- amorphous SiO2 with 4.1 × 10¹⁴ F atoms/cm², etch step (*O)2SiF2 + ClF3(g) → (*O)SiF3 + *OClF2 (ClF3 breaking the Si-O back bond), at the Si that starts bonded to F at 1.56, F at 1.58, O at 1.60 and O at 1.61 Å, whose 1.61 Å bond breaks, 1.45 nm² cell: HSE06-D3(BJ)//r2SCAN+rVV10 with a CCSD(T) cluster correction (remark: r2SCAN+rVV10 missed its lab check on barriers; a lower path may exist; one patch of a glass that a learned potential made; one site of one small amorphous model; the surface is metastable, as it has a lower form) barrier height ΔE‡ above the adsorbed pre-reaction complex 1.09 eV, barrier height relative to the separated reactants 0.71 eV, backward activation energy Ea,b 0.89 eV, effective barrier (largest energy rise from an earlier to a later state along the pathway) 1.09 eV
- otherwise H-covered Si(001)-2×1, reaction SiCl4(g) → SiCl3* + Cl* (dissociative adsorption) at neighbouring atoms of two dimers in one row (bare Si and bare Si), 2.36 nm² cell: HSE06-D3(BJ)//r2SCAN+rVV10 (remark: r2SCAN+rVV10 missed its lab check on barriers) ΔE‡ (from the adsorbed state) 0.49 eV, transition state energy with respect to the isolated reactants -0.07 eV, ΔE‡_rev 2.84 eV, overall reaction barrier, maximum energy rise from any state to a subsequent state 0.49 eV
- Ge(100)-(2×1) with one SH and one H on each dimer, all SH on the same side of the dimer row, etch step (*Ge)2(*GeH)Ge(SH) + HF(g) + HF(g) → (*Ge)2(*GeH)GeF + HF(g) + H2S(g) (HF replacing SH, with a second HF as the proton's relay), at a site where one Ge atom starts bonded to S at 2.26, Ge at 2.45, Ge at 2.46, Ge at 2.50 Å, 1.28 nm² cell: ωB97M-V//r2SCAN+rVV10 with a CCSD(T) cluster correction (remark: r2SCAN+rVV10 missed its lab check on barriers) barrier height measured from the adsorbed state 1.24 eV, overall barrier including desorption (largest rise from any state to a later one) 1.24 eV
- clean InAs(110), reaction AsH2C(CH3)3(g) → AsHC(CH3)3* + H* (dissociative adsorption; AsHC(CH3)3 goes to the In atom and H to the As atom) at two bonded surface atoms (bare In and bare As), 1.57 nm² cell: HSE06-D3(BJ)//r2SCAN+rVV10 (remark: r2SCAN+rVV10 missed its lab check on barriers) ΔE‡ (from the adsorbed state) 1.31 eV, transition state energy with respect to the isolated reactants 0.14 eV, ΔE‡_rev 1.16 eV
- otherwise clean InP(111)A with the 2×2 reconstruction, reaction AsH2C(CH3)3(g) + Cl* → AsHC(CH3)3* + HCl(g) (exchange with a surface group; the molecule's H atom bonds to the surface group's Cl atom, and the rest of the molecule stays on the surface) at a surface In atom, a neighbouring P bears H, 1.80 nm² cell: RPBE//r2SCAN+rVV10 (remark: not checked against measurements) ΔE‡ (from the adsorbed state) 1.26 eV, transition state energy with respect to the isolated reactants 1.18 eV, ΔE‡_rev (adsorbed products) 0.00 eV, overall energy barrier including desorption (largest rise from any state to a later one) 1.26 eV
- InF3(01-12), ligand transfer F* + SiHCl(CH3)2 → H* + SiFCl(CH3)2, which hands H to a top In atom (originally bonded to 6 F), 1.17 nm² cell: rev-vdW-DF2//r2SCAN+rVV10 (remark: r2SCAN+rVV10 missed its lab check on barriers; other bonds change too) ΔE‡ from an intermediate 0.32 eV, TS energy relative to separated reactants -0.22 eV, barrier for the reverse step, starting from the adsorbed products 0.84 eV, overall barrier including desorption (largest rise from any state to a later one) 0.74 eV
- H/Si0.5Ge0.5(100)-(2×1) with 1 H on every dimer atom, reaction Si-H* + SiCl4 → Si-SiCl3* + HCl (ligand exchange on a hydrogen-ended surface), 1.22 nm² cell: rev-vdW-DF2//r2SCAN+rVV10 (remark: not checked against measurements; one random arrangement of the alloy) ΔE‡ (from the adsorbed state) 1.80 eV, transition state energy with respect to the isolated reactants 1.50 eV, ΔE‡_rev (adsorbed products) 1.32 eV, overall energy barrier including desorption (largest rise from any state to a later one) 1.80 eV
- β-Si3N4(10-10) with NH2 and NH coverages of 4.5 and 4.5 nm⁻², etch step (*N)Si(OH)3 + H2O(g) + H2O(g) → *NH + H2O(g) + Si(OH)4(g) (H2O breaking the last Si-N back bond, with a second H2O as the proton's relay; once the site has reacted with 2 H2O; the site also has a dative bond to *NH2), 1.32 nm² cell: HSE06-D3(BJ)//r2SCAN+rVV10 with a ωB97M-V cluster correction (remark: r2SCAN+rVV10 missed its lab check on barriers; a barrierless path may exist; a higher saddle may lie on the way; a lower path may exist) barrier height ΔE‡ above the adsorbed pre-reaction complex 1.39 eV, barrier height relative to the separated reactants 0.09 eV, energy barrier for the reverse reaction, starting from an intermediate 2.03 eV, overall energy barrier (largest increase from any state to a subsequent one, including desorption) 1.80 eV
- otherwise bare GaP(110) surface, reaction H* + H* → H2(g) (recombinative desorption) at two bonded surface atoms (Ga-H and P-H), 1.25 nm² cell: r2SCAN+rVV10 (remark: this method missed its lab check on barriers; a higher saddle may lie on the way) reaction barrier 1.69 eV
- amorphous InGaZnO4 with 6.9 OH groups per square nanometer, reaction O-H* + O-SiH2I* → (O)2SiH2* + HI (later ligand exchange; following O-H* + SiH2I2 → O-SiH2I* + HI; the grafted Si is bonded to one O of the surface), 1.16 nm² cell: RPBE//r2SCAN+rVV10 (remark: r2SCAN+rVV10 missed its lab check on barriers; one patch of a glass that a learned potential made; the forward barrier counts from a state in which a bond has already changed; the saddle may be that of another motion) activation barrier, largest rise from a minimum to a saddle 0.74 eV, reverse reaction barrier measured from an intermediate 1.00 eV, overall energy barrier including desorption (largest rise from any state to a later one) 0.74 eV
- hydroxylated monoclinic-phase HfO2(-111) slab with 2.3 on-top OH, 2.3 bridging OH and 2.3 H2O per nm², reaction O-H* + Sn(NMe2)4 → O-Sn(NMe2)3* + HNMe2 (first ligand exchange), 1.31 nm² cell: ωB97M-V//r2SCAN+rVV10 (remark: r2SCAN+rVV10 missed its lab check on barriers; a barrierless path may exist) ΔE‡ (from the adsorbed state) 0.16 eV, transition state energy with respect to the isolated reactants -1.07 eV, ΔE‡_rev (adsorbed products) 0.14 eV
- non-crystalline SiC hydrogenated to 42 at.% H (cell formula Si40C44H60), reaction Si-C + HBr → Si-Br + H-C of one molecule with one Si-C bond, at the bond with the lowest transition state found: PBE0-D3(BJ) on r2SCAN+rVV10 geometries (remark: barely checked against measurements; the glass is a bond-switching model; probably about 0.2 eV too low, to judge by coupled cluster on molecules; counts from a state in which the molecule or bond has already parted; the molecule is no longer intact at the start) barrier height from the molecule's lowest-energy configuration adjacent to the bond 0.55 eV